Calculated properties

Q: What does r2SCAN molecular dynamics give for the recoil ejection of AlH from the surface of initially adsorbate-free Al(111) slab with H added at an areal density of 3.6 nm⁻² (3.645 eV center-of-mass recoil of AlH along the outward normal, with its Al atom 1.61 Å below the highest atom and 6 Al-Al bonds to the substrate, cell area 0.83 nm², T = 0 K, one trajectory)?
A: The maximum slab-atom displacement d$_{max}$ as the AlH clears the surface is 0.36 Å.